DFT results

We ran r2SCAN meta-GGA on Cs5Mo4AsO16 in P-1 and found that its density is 4.35 g cm⁻³, its E_hull (compound itself excluded from the hull) is 27 meV atom⁻¹ and its cohesive energy is 5.00 eV per atom.

When WMoTe4 in Cm is calculated with vdW-DF-cx, the density is 8.78 g cm⁻³ and the E_hull (compound itself excluded from the hull) is 16 meV atom⁻¹.

We ran r2SCAN meta-GGA on Cu2Hg5Ti4Te6S2 in P-3m1 and found that its density is 7.72 g cm⁻³, its cohesive energy is 3.05 eV per atom and its N(EF) is 0.363 per eV per atom.

When Co3Au2HgSn2 in Fmmm is calculated with r2SCAN meta-GGA, the density is 11.74 g cm⁻³, the E_hull (compound itself excluded from the hull) is 195 meV atom⁻¹, the cohesive energy is 3.37 eV per atom and the N(EF) is 0.51 per eV per atom.

Experimentally, CaGeO3 (I41/a) has a density of 4.44 g/cm³ (garnet). When tetragonal garnet CaGeO3 is calculated with r2SCAN meta-GGA, the density is 4.41 g cm⁻³, the E_hull (compound itself excluded from the hull) is -9 meV atom⁻¹ and the cohesive energy is 5.43 eV per atom.

We ran r2SCAN meta-GGA on Ga4SeS3 in R3m and found that its density is 4.04 g cm⁻³, its E_hull (compound itself excluded from the hull) is 4 meV atom⁻¹ and its cohesive energy is 3.58 eV per atom.

As measured, Te2O5 (P21) has a density of 5.69 g/cm³. When Te2O5 in P2_1 is calculated with r2SCAN meta-GGA, the density is 5.58 g cm⁻³, the E_hull (compound itself excluded from the hull) is -7 meV atom⁻¹ and the cohesive energy is 3.68 eV per atom.

We ran r2SCAN meta-GGA on MgIr3Ge2 in Pnma and found that its density is 13.39 g cm⁻³, its E_hull (compound itself excluded from the hull) is 77 meV atom⁻¹, its cohesive energy is 5.46 eV per atom and its N(EF) is 0.32 per eV per atom.

We ran r2SCAN meta-GGA on Ag37Bi2 in P-3 and found that its density is 10.47 g cm⁻³, its cohesive energy is 2.81 eV per atom and its N(EF) is 0.26 per eV per atom.

When K3Cu2Au11 in Immm is calculated with r2SCAN meta-GGA, the density is 11.96 g cm⁻³, the E_hull (compound itself excluded from the hull) is 12 meV atom⁻¹, the cohesive energy is 3.23 eV per atom and the N(EF) is 0.23 per eV per atom.

We ran r2SCAN meta-GGA on Na2La14Ge7Te8 in R-3m and found that its density is 5.75 g cm⁻³, its E_hull (compound itself excluded from the hull) is 17 meV atom⁻¹, its cohesive energy is 4.75 eV per atom and its N(EF) is 0.05 per eV per atom.

We ran r2SCAN meta-GGA on PbMg11Te12 in P3m1 and found that its density is 3.99 g cm⁻³, its E_hull (compound itself excluded from the hull) is 33 meV atom⁻¹ and its cohesive energy is 3.02 eV per atom.

We ran r2SCAN meta-GGA on NaBa2SrCdAsS3 in R3m and found that its density is 4.31 g cm⁻³, its E_hull (compound itself excluded from the hull) is 32 meV atom⁻¹ and its cohesive energy is 3.96 eV per atom.

We ran r2SCAN meta-GGA on Ca8Gd15CuO32 in C2/m and found that its density is 5.96 g cm⁻³, its E_hull (compound itself excluded from the hull) is 107 meV atom⁻¹ and its cohesive energy is 6.41 eV per atom.

In the lab, HfS2 (P-3m1) shows a density of 6.03 g/cm³ (hexagonal, theoretical density). We ran r2SCAN+D4 on 1T-HfS2 in P-3m1 and found that its density is 5.89 g cm⁻³ and its E_hull (compound itself excluded from the hull) is -90 meV atom⁻¹.

When Ti2SbN in Cmcm is calculated with r2SCAN meta-GGA, the density is 5.78 g cm⁻³, the E_hull (compound itself excluded from the hull) is 82 meV atom⁻¹, the cohesive energy is 5.35 eV per atom and the N(EF) is 0.59 per eV per atom.

We ran r2SCAN meta-GGA on RuSi2 in Cmce and found that its density is 6.25 g cm⁻³, its E_hull (compound itself excluded from the hull) is -47 meV atom⁻¹ and its cohesive energy is 5.78 eV per atom.

When Th2Ir2Pt4Ga in R-3m is calculated with r2SCAN meta-GGA, the density is 16.84 g cm⁻³, the E_hull (compound itself excluded from the hull) is 99 meV atom⁻¹, the cohesive energy is 6.64 eV per atom and the N(EF) is 0.52 per eV per atom.

We ran r2SCAN meta-GGA on HfZr4N6 in C2/m and found that its density is 7.40 g cm⁻³, its E_hull (compound itself excluded from the hull) is 28 meV atom⁻¹, its cohesive energy is 7.11 eV per atom and its N(EF) is 0.24 per eV per atom.

When NaY3Si4 in Pmmn is calculated with r2SCAN meta-GGA, the density is 3.77 g cm⁻³, the E_hull (compound itself excluded from the hull) is 16 meV atom⁻¹, the cohesive energy is 4.70 eV per atom and the N(EF) is 0.43 per eV per atom.

When Na2YRu4P4 in I4/mmm is calculated with r2SCAN meta-GGA, the density is 5.95 g cm⁻³, the E_hull (compound itself excluded from the hull) is 25 meV atom⁻¹, the cohesive energy is 4.96 eV per atom and the N(EF) is 0.43 per eV per atom.

We ran r2SCAN meta-GGA on CaPrAlO4 in I4mm and found that its density is 5.44 g cm⁻³ and its E_hull (compound itself excluded from the hull) is 18 meV atom⁻¹.

When RuPd2Al2Pb in P4/mmm is calculated with r2SCAN meta-GGA, the density is 9.97 g cm⁻³, the E_hull (compound itself excluded from the hull) is 82 meV atom⁻¹, the cohesive energy is 4.70 eV per atom and the N(EF) is 0.28 per eV per atom.

We ran r2SCAN meta-GGA on Ru13Ir14 in Fm-3m and found that its density is 17.74 g cm⁻³, its E_hull (compound itself excluded from the hull) is 42 meV atom⁻¹, its cohesive energy is 6.73 eV per atom and its N(EF) is 0.87 per eV per atom.